DFT results

| formula | symmetry | method | electronic contribution to the dielectric constant from r2SCAN |
|---|---|---|---|
| LaCuOSe | P4/nmm | r2SCAN | 7.14 |
| sinnerite (As₄Cu₆S₉) | - | r2SCAN | 12.61 |
| Ba₂K₂O₃ | R3̄m, #166 | r2SCAN | 3.48 |
| NaO₆SbSrZr | F4̄3m, #216 | r2SCAN | 3.80 |